According to rev-vdW-DF2, the band of the antisymmetric C-H stretch of CH3 bonded to C (4 modes per cell) at the reacting site after the step O-HfCl3* + iPrOH → O-HfCl2(OiPr)* + HCl (earlier: HfCl4 binds at O-H and loses Cl as HCl) on α-cristobalite SiO2(101) with 4.9 single silanols per nm² (1.6 nm² cell) (remark: the product may have lower forms) has an average bond length for the stretching mode of 1.102 angstrom.